Calculated properties

| formula | space group | system | theory | remark | result |
|---|---|---|---|---|---|
| UIrSi3 | I4mm | neutral Si-on-Ir antisite, 25-atom cell | r2SCAN | - | mean density of states in a window of roughly ±0.4 eV centred on EF 0.526 states/eV per atom; spin polarisation near the Fermi level 44.80 %; net magnetic moment of the simulation cell (spin only) 13.69 μ_B; largest local spin magnetic moment μ_spin 2.520 μ_B |
| CaPtSi | P213 | Sn substituting for Si, 1 in 16 | LDA | - | mean density of states in a window of roughly ±0.4 eV centred on EF 0.321 states/eV per atom |
| ordered Sr0.5Ca0.5Bi3 | P4/mmm | Ge_Bi (next to 8 Bi and 4 Sr), 1 in 24 | HSE06 | doubtful | mean density of states in a window of roughly ±0.4 eV centred on EF 0.437 states/eV per atom |
| BaPtPdIn2 | P4/nmm | neutral Ba interstitial, 30-atom cell | PBEsol | - | mean density of states in a window of roughly ±0.4 eV centred on EF 0.521 states/eV per atom |
| Hf3TaAl2C2 | P3m1 | neutral C interstitial, 32-atom cell | optB86b-vdW | - | mean density of states in a window of roughly ±0.4 eV centred on EF 0.340 states/eV per atom |
| Pt2Cu3 | C2/m | Co_Pt, 1 in 12 | PBEsol | - | mean density of states in a window of roughly ±0.4 eV centred on EF 0.657 states/eV per atom; spin polarisation near the Fermi level -18.01 %; net magnetic moment of the simulation cell (spin only) 2.341 μ_B; largest local spin magnetic moment μ_spin 1.786 μ_B |
| Ti4AuInN2 | P-6m2 | Ti_Au^0, 32-atom cell | PBEsol | - | mean density of states in a window of roughly ±0.4 eV centred on EF 0.649 states/eV per atom |
| TiS | P63/mmc | - | BEEF-vdW | - | mean density of states in a window of roughly ±0.4 eV centred on EF 0.650 states/eV per atom |
| RuCuAl4 | P4/mmm | under +0.75% of biaxial strain in the (001) plane | MS2 | - | mean density of states in a window of roughly ±0.4 eV centred on EF 0.479 states/eV per atom |
| Ba2S | P4/nmm | P_S, 1 in 8 | r2SCAN+SOC | - | mean density of states in a window of roughly ±0.4 eV centred on EF 0.719 states/eV per atom |
| TaW2CN2 | P3m1 | V_N^0 (next to 3 Ta and 3 W), 24-atom cell | PBEsol | - | mean density of states in a window of roughly ±0.4 eV centred on EF 0.305 states/eV per atom |
| Rh2CuAl | P4/mmm | - | vdW-DF2 | - | mean density of states in a window of roughly ±0.4 eV centred on EF 0.825 states/eV per atom |
| ZrPdIn2 | P4/mmm | - | PBEsol | - | mean density of states in a window of roughly ±0.4 eV centred on EF 0.450 states/eV per atom |
| TiNi3Zn2 | P-3m1 | Co_Ni (next to 1 Ti and 7 Zn), 16.7% Co | r2SCAN | - | mean density of states in a window of roughly ±0.4 eV centred on EF 0.686 states/eV per atom |
| Hf4B3C | Pm-3m | - | v2-sregTM | - | mean density of states in a window of roughly ±0.4 eV centred on EF 0.454 states/eV per atom |
| Sc2PBi | R-3m | Hf substituting for Sc, 1 in 14 | r2SCAN-L | - | mean density of states in a window of roughly ±0.4 eV centred on EF 0.383 states/eV per atom |
| 6R-tantalum diselenide | - | - | r2SCAN | - | mean density of states in a window of roughly ±0.4 eV centred on EF 0.533 states/eV per atom |
| L12 Pt3Sn | Pm-3m | Li substituting for Sn, 1 in 8 | optB88-vdW | - | mean density of states in a window of roughly ±0.4 eV centred on EF 0.461 states/eV per atom |
| ordered Hf0.25Zr0.5Ti0.25N | I-4m2 | V_N^0 (next to 1 Hf, 2 Ti and 3 Zr), 32-atom cell | TM | - | mean density of states in a window of roughly ±0.4 eV centred on EF 0.396 states/eV per atom |
| CaNi5Al7 | C2 | Ga_Al (next to 6 Al and 4 Ni), 1 in 14 | r2SCAN | - | mean density of states in a window of roughly ±0.4 eV centred on EF 0.450 states/eV per atom |
| Ru3PtAl4 | Pmmm | Ga_Al (next to 6 Al, 2 Pt and 6 Ru), 1 in 16 | optB88-vdW | - | mean density of states in a window of roughly ±0.4 eV centred on EF 0.517 states/eV per atom |
| Sc2Ti2N3 | P-1 | S_N (next to 3 Sc and 3 Ti), 1 in 15 | r2SCAN+D3(BJ)-ATM | - | mean density of states in a window of roughly ±0.4 eV centred on EF 0.391 states/eV per atom |
| TaWN2 | Cmc21 | Sb_Ta, 1 in 8 | r2SCAN | - | mean density of states in a window of roughly ±0.4 eV centred on EF 0.354 states/eV per atom |
| FeRh4AuGa2 | P4/mmm | - | r2SCAN | doubtful: it relaxed to a cell whose proportions differ from the given one's by over 8% | mean density of states in a window of roughly ±0.4 eV centred on EF 0.491 states/eV per atom; spin polarisation near the Fermi level -31.25 %; largest local spin magnetic moment μ_spin 3.451 μ_B |